Task: estimate the rev-vdW-DF2//r²SCAN+rVV10 result for acetylacetone (enol) adsorbed on H-passivated Si(100)-2×1 with each dimer atom bonded to one H (supercell area of 1.18 nm²) (remark: not checked against measurements).
Answer: adsorption energy for molecular (undissociated) adsorption, negative if favorable -0.35 eV

Task: estimate the B3LYP-D4/C-PCM with 12 explicit outer waters result for [Pt(OH)₄]2− in water (singlet, square-planar structure).
Answer: mean Pt–O(hydroxido) bond length 2.048 Å, mean number of H-bonds donated by the solute to the outer waters 3.7 and mean count of accepted hydrogen bonds from outer-sphere water 8

Q: What does ωB97M-V/C-PCM//B3LYP-D4 give for aqueous Si–N bond cleavage by OH⁻ at a Si(OH)-NH corner site of the Si₄(NH)₆ cage model of silicon nitride (other corners H-terminated) (3 additional explicit water molecules, 1 M etchant, associative mechanism) (remark: this method missed its lab check; ωB97M-V's Si-N barriers are far below those from measured etch rates)?
A: The free energy of activation ΔG_act (25 °C, max. rise from reactants or any prior minimum) is 63.7 kJ/mol and the common logarithm of the transition-state theory (TST) rate per bond per second in 1 molar etchant at 25 °C is 1.6.

Task: estimate the CCSD(T)//ωB97X-D3(BJ) result for the gas-phase dissociative electron attachment e⁻ + AlH(SH) → AlH⁻ + SH (remark: not checked against measurements).
Answer: 0 K thermochemical limit for the reaction 2.38 eV

Q: What does HSE06 ΔSCF on r²SCAN+rVV10 geometries give for a Hf atom (in C9H24HfN3; bonded to 3 N, and to 2 N of the surface) of the adsorbed product of the step N-H* + Hf(NEtMe)4 → N-Hf(NEtMe)3* + HNEtMe on AlN(10-10), with one NH2 on each top Al and one H on each top N (coverage 1.08 per nm²) (remark: not checked against measurements; the product may have lower forms; less sure for a transition metal in a compound)?
A: The Hf 4f7/2 binding energy shift relative to Hf bonded to 4 N in gas-phase Hf(NEtMe)4 is -1.09 eV.

Task: estimate the rev-vdW-DF2 result for SiH₂Cl₂(ads) on Mo₅Si₃(110) with Si termination (remark: this method missed its lab check on binding energies).
Answer: ΔG_ads (harmonic approximation, 200 °C, 10 Pa) -0.15 eV, ΔG_ads (harmonic approximation, 300 °C, 10 Pa) 0.10 eV and ΔG_ads (harmonic approximation, 400 °C, 10 Pa) 0.35 eV

Task: estimate the ωB97M-V/SMD//B3LYP-D4 result for the second transition state in the aqueous cleavage of the Si-Si bond of SiH2-SiH2 in the ring SiH2(SiH2)3 (a cluster model of amorphous silicon) by HF2⁻ (3 further explicit waters, etchant at 1 mol/L, associative path; at this point: Si-Si breaks).
Answer: Wiberg bond index of the Si–Si bond to the leaving group 0.47, IAO charge on the central Si atom 0.69 e and IAO atomic charge on the departing Si atom -0.21 e

Task: estimate the transition-state theory on optB88-vdW//r²SCAN+rVV10 result for the reaction Hf(NEtMe)4 → Hf(NEtMe)3* + NEtMe* (Hf(NEtMe)4 = tetrakis(ethylmethylamido)hafnium) at a full inhibitor layer of butanal (bound by butanal → C4H7O* + ½ H2; 4.0 per nm²), less one molecule per cell, on pristine W(110) (1.48 nm² surface unit cell, gas-phase pressure of 10 Pa) (remark: not checked against measurements; from a constrained structure, not a true saddle; with estimated vibrations).
Answer: lg(k/s⁻¹) for the reaction starting from the adsorbed state, 250 °C -26.5

Task: estimate the ωB97M-V/SMD//B3LYP-D4 result for the breaking of the Si–O linkage by HF in water for phosphosilicate glass modeled as the SiF₃-OPO(OH)₂ cluster (3 additional explicit water molecules, 1 M etchant, associative mechanism) (remark: this method missed its lab check).
Answer: complexation free energy at 25 °C (reactant complex minus separated reactants) -1.4 kJ/mol, ΔG at 25 °C from the separated reactants to the first transition state (Si–F bond formation with hydrogen transfer) 1.6 kJ/mol, G_rel of the 1st intermediate (adduct, T = 25 °C, referenced to separated reactants) -44.2 kJ/mol, ΔG_TS2 relative to the free reactants (Si-O bond forming, T = 25 °C) -32.4 kJ/mol, Gibbs free energy of the second intermediate (adduct) relative to the separated reactants at 25 °C -57.6 kJ/mol and Gibbs energy ΔG of transition state 3 (hydrogen transfer step) with respect to infinitely separated reactants at 25 °C -18.0 kJ/mol

Q: What does rev-vdW-DF2//r²SCAN+rVV10 give for the reaction [C4H12NSi]* + Ru(PhEt)(Et-chd) → [C4H12NSi]Ru(PhEt)* + Et-chd (Ru(PhEt)(Et-chd) = (1-ethyl-1,4-cyclohexadiene)(ethylbenzene)ruthenium) at a full inhibitor layer of bis(dimethylamino)dimethylsilane (bound by SiMe2(NMe2)2 + H* → SiC4H12N* + C2H7N; 0.7 per nm²) on methylated amorphous SiO₂ as a model for SiOCH, with 2.8 Si–CH₃ nm⁻² and 1.4 OH nm⁻² (supercell area of 1.45 nm²) (remark: not checked against measurements; one patch of a glass that a learned potential made; other bonds change too; the slab may have a lower form)?
A: The overall reaction energy, separated reactants to separated products is 1.74 eV.

Q: What does DFT-r2SCAN give for the polar Pca2₁ phase of HfO₂ with 6.25 cat.% Ce (epitaxially strained to the (111) plane of the polar phase at +3% biaxial strain, in its own lowest-energy orientation, single Hf₃₀Ce₂O₆₄ SQS) (remark: not checked against measurements)?
A: The calculated bandgap (counting any defect levels) is 2.3 eV.

Task: estimate the r²SCAN on r²SCAN+rVV10 geometries result for a C atom (bonded to 3 H and O) of intact adsorbed MeOH on pristine NiSi(010) in the Pnma setting with b as the smallest lattice parameter (surface coverage 0.89 nm⁻²) (remark: the thin slab distorts; the surface is metastable, as it has a lower form).
Answer: C Bader charge (ground state) 0.32 e, Bader charge on core-ionised C, counting the hole's positive charge -0.67 e and core-hole-induced increase in the adsorbate's Bader electron count (overestimates CT) 0.47